formula	system	method	binding energy of the complex (> 0 is attractive) for E_F = E_v + E_g/2 [eV]	binding energy of the complex (> 0 is attractive) for neutral defects [eV]
monoclinic hafnium oxide	In-on-Hf substitution complexed with interstitial Cu	hybrid DFT (HSE06)	0.44	4.87